Simulation summary

compound & theory & remark & result \\
\hline
a single Mg adatom at an A step (with a square microfacet) of Rh(111) & transition-state theory on r2SCAN+rVV10 with PBEsol's prefactor & this method missed its lab check on barriers; the slab's magnetism may be an artefact & rate per path of hopping on the terrace (25 °C) 1e+11 s⁻¹ \\
single Ta adatom at an A step (with a square microfacet) of Cu(111) & transition-state theory on PBEsol with r2SCAN+rVV10's prefactor & the same calculation in r2SCAN+rVV10 missed its lab check on barriers; the adatom is metastable, as it's lower once it enters or rearranges the surface; functionals disagree on its spin & rate per path of hopping on the terrace (25 °C) 5.7e+10 s⁻¹ \\
single Zn adatom at an A step (with a square microfacet) of Ni(111) & transition-state theory on RPBE & the same calculation in r2SCAN+rVV10 missed its lab check on barriers; only a scale, as the barrier is under 3 kT & rate per path of hopping on the terrace (25 °C) 1.7e+11 s⁻¹; rate per path of hopping on the terrace (100 °C) 2.6e+11 s⁻¹; rate per path of hopping on the terrace (250 °C) 4.2e+11 s⁻¹; rate per path of hopping on the terrace (400 °C) 5.5e+11 s⁻¹ \\
one Co adatom at the triangular-microfaceted B step of the Ir(111) surface & transition-state theory on r2SCAN+rVV10 & this method missed its lab check on barriers & rate per path of hopping on the terrace (25 °C) 7.8e+08 s⁻¹; rate per path of hopping on the terrace (100 °C) 3.9e+09 s⁻¹; rate per path of hopping on the terrace (250 °C) 2.4e+10 s⁻¹; rate per path of hopping on the terrace (400 °C) 6.5e+10 s⁻¹ \\
isolated Al adatom at a close-packed step edge of W(110) & transition-state theory on RPBE with r2SCAN+rVV10's prefactor & the same calculation in r2SCAN+rVV10 missed its lab check on barriers & rate per path of hopping on the terrace (25 °C) 3400 s⁻¹; rate per path of hopping on the terrace (100 °C) 240000 s⁻¹; rate per path of hopping on the terrace (250 °C) 3e+07 s⁻¹; rate per path of hopping on the terrace (400 °C) 4.3e+08 s⁻¹ \\
a single Cu adatom at an A step (with a square microfacet) of Mg(0001) & transition-state theory on RPBE with r2SCAN+rVV10's prefactor & the same calculation in r2SCAN+rVV10 missed its lab check on barriers; the adatom is metastable, as it's lower once it enters or rearranges the surface; only a scale, as the barrier is under 3 kT & rate per path of hopping on the terrace (25 °C) 5.1e+11 s⁻¹; rate per path of hopping on the terrace (100 °C) 6e+11 s⁻¹; rate per path of hopping on the terrace (250 °C) 7.3e+11 s⁻¹; rate per path of hopping on the terrace (400 °C) 8.1e+11 s⁻¹ \\
one Ti adatom at the triangular-microfaceted B step of the Ag(111) surface & transition-state theory on r2SCAN+rVV10 & this method missed its lab check on barriers; the adatom is metastable, as it's lower once it enters or rearranges the surface; only a scale, as the barrier is under 3 kT & rate per path of hopping on the terrace (25 °C) 1.4e+12 s⁻¹; rate per path of hopping on the terrace (100 °C) 1.4e+12 s⁻¹; rate per path of hopping on the terrace (250 °C) 1.5e+12 s⁻¹; rate per path of hopping on the terrace (400 °C) 1.5e+12 s⁻¹ \\
one Ir adatom at the triangular-microfaceted B step of the Hf(0001) surface & transition-state theory on r2SCAN+rVV10 with PBEsol's prefactor & this method missed its lab check on barriers; the adatom is metastable, as it's lower once it enters or rearranges the surface; the slab's magnetism may be an artefact & rate per path of hopping on the terrace (25 °C) 6.2e+07 s⁻¹; rate per path of hopping on the terrace (100 °C) 5.3e+08 s⁻¹; rate per path of hopping on the terrace (250 °C) 6e+09 s⁻¹; rate per path of hopping on the terrace (400 °C) 2.3e+10 s⁻¹ \\
a single Zn adatom at an A step (with a square microfacet) of Al(111) & transition-state theory on r2SCAN+rVV10 & this method missed its lab check on barriers; only a scale, as the barrier is under 3 kT & rate per path of hopping on the terrace (25 °C) 2.9e+11 s⁻¹; rate per path of hopping on the terrace (100 °C) 4e+11 s⁻¹; rate per path of hopping on the terrace (250 °C) 5.8e+11 s⁻¹; rate per path of hopping on the terrace (400 °C) 7.2e+11 s⁻¹ \\
one Pd adatom at the triangular-microfaceted B step of the Zn(0001) surface & transition-state theory on RPBE with r2SCAN+rVV10's prefactor & the same calculation in r2SCAN+rVV10 missed its lab check on barriers; a lower route may have been missed; a lower site may have been missed; the adatom is metastable, as it's lower once it enters or rearranges the surface; the prefactor is assumed, and may be tenfold off & rate per path of hopping on the terrace (25 °C) 3e+07 s⁻¹; rate per path of hopping on the terrace (100 °C) 2.7e+08 s⁻¹; rate per path of hopping on the terrace (250 °C) 3.3e+09 s⁻¹; rate per path of hopping on the terrace (400 °C) 1.3e+10 s⁻¹ \\
single Nb adatom at an A step (with a square microfacet) of Os(0001) & transition-state theory on r2SCAN+rVV10 & this method missed its lab check on barriers & rate per path of hopping on the terrace (25 °C) 1200 s⁻¹; rate per path of hopping on the terrace (100 °C) 94000 s⁻¹; rate per path of hopping on the terrace (250 °C) 1.3e+07 s⁻¹; rate per path of hopping on the terrace (400 °C) 2e+08 s⁻¹ \\
one Ag adatom at the triangular-microfaceted B step of the Pt(111) surface & transition-state theory on PBEsol & the same calculation in r2SCAN+rVV10 missed its lab check on barriers & rate per path of hopping on the terrace (25 °C) 1.5e+10 s⁻¹; rate per path of hopping on the terrace (100 °C) 3.8e+10 s⁻¹ \\
one Fe adatom at the triangular-microfaceted B step of the Ru(0001) surface & transition-state theory on PBEsol & the same calculation in r2SCAN+rVV10 missed its lab check on barriers & rate per path of hopping on the terrace (25 °C) 2.2e+07 s⁻¹; rate per path of hopping on the terrace (100 °C) 2.4e+08 s⁻¹; rate per path of hopping on the terrace (250 °C) 3.6e+09 s⁻¹; rate per path of hopping on the terrace (400 °C) 1.6e+10 s⁻¹ \\
single Mn adatom at an A step (with a square microfacet) of Au(111) & transition-state theory on r2SCAN+rVV10 & this method missed its lab check on barriers; only a scale, as the barrier is under 3 kT & rate per path of hopping on the terrace (25 °C) 7.9e+10 s⁻¹; rate per path of hopping on the terrace (100 °C) 1.4e+11 s⁻¹; rate per path of hopping on the terrace (250 °C) 2.8e+11 s⁻¹; rate per path of hopping on the terrace (400 °C) 4.1e+11 s⁻¹ \\
isolated Sb adatom at a close-packed step edge of Nb(110) & transition-state theory on RPBE with PBEsol's prefactor & the same calculation in r2SCAN+rVV10 missed its lab check on barriers; the slab's magnetism may be an artefact & rate per path of hopping on the terrace (25 °C) 9.7e+06 s⁻¹; rate per path of hopping on the terrace (100 °C) 1.1e+08 s⁻¹; rate per path of hopping on the terrace (250 °C) 1.8e+09 s⁻¹; rate per path of hopping on the terrace (400 °C) 8.2e+09 s⁻¹ \\